We ran LDA on aluminum-doped wurtzite Ga₀.₇₅Sc₀.₂₅N (33.3% of cation sites) (zero stress, one Ga₂₀Al₁₆Sc₁₂N₄₈ SQS supercell, coherent switching path through the planar layered-hexagonal structure) (remark: not checked against measurements) and found that its polarization switching barrier is 179.5 meV per formula unit and its ΔE(reversed − initial), same dopant site occupancy is 2.3 meV per formula unit. We ran LDA on P6_3mc GaN ((0001) film strained biaxially by +2%, single-domain switching through the nonpolar layered hexagonal structure) (remark: not checked against measurements) and found that its polarization switching barrier is 485.2 meV per formula unit. We ran HSE06 on r²SCAN+rVV10 geometries on AlN (wurtzite), Mg content 8.33% and Ta content 4.17% of cation sites (zero stress, one Al₄₂Mg₄Ta₂N₄₈ SQS supercell, coherent switching path through the planar layered-hexagonal structure) (remark: not checked against measurements) and found that its polarization switching barrier is 172.3 meV per formula unit. When Hf₀.₅Zr₀.₅O₂ (polar orthorhombic, No. 29) doped with Gd and Ta on 6.25% and 6.25% of the cation sites respectively (fully relaxed, one Hf₁₄Zr₁₄Gd₂Ta₂O₆₄ SQS, uniform shift-across (SA) switching path through Pbcm, O passing through the cation planes) is calculated with r²SCAN+rVV10 (remark: not checked against measurements), the polarization switching barrier is 140.5 meV per formula unit, the ΔE(reversed − initial), same dopant site occupancy is 0.4 meV per formula unit and the spontaneous polarization Ps (half the switched charge along c) is 67.0 μC cm⁻². When polar Pca2₁ HfO₂ containing Mg on 3.12% of cation sites together with compensating O-site vacancies on 1.56% of O sites (ε = -2% (biaxial), (111) film, Hf₃₁MgO₆₃ SQS supercell, uniform P reversal, oxygen moving across the cation planes via a Pbcm structure) is calculated with LDA (remark: not checked against measurements), the polarization switching barrier is 142.9 meV per formula unit, the ΔE(reversed − initial), same dopant site occupancy is 0.5 meV per formula unit and the spontaneous polarization Ps (half the switched charge along c) is 65.1 μC cm⁻². We ran r²SCAN+rVV10 on boron-doped wurtzite Al₀.₆₇Sc₀.₃₃N (8.33% of cation sites) ((0001) film under 0% biaxial strain, one quasirandom Al₂₈Sc₁₆B₄N₄₈ supercell, lowest of the unconstrained polarization-reversal paths found, 48 f.u. reversed) (remark: not checked against measurements) and found that its polarization switching barrier is 52.2 meV per formula unit. When Pca2₁ HfO₂ with 3.12% V on cation sites and 1.56% N on anion sites (unstressed, one Hf₃₁VO₆₃N SQS, uniform polarization inversion, polar → tetragonal → reversed polar) is calculated with HSE06 on r²SCAN+rVV10 geometries (remark: not checked against measurements; the tetragonal structure is distorted), the polarization switching barrier is 73.4 meV per formula unit. We ran r²SCAN+rVV10 on w-AlN:B with B at 8.33% of cation sites, located in every other (0001) cation plane (mechanically free, Al₄₄B₄N₄₈ cell, lowest of the unconstrained pathways found for reversing the polarization of 48 formula units) (remark: not checked against measurements) and found that its polarization switching barrier is 85.0 meV per formula unit.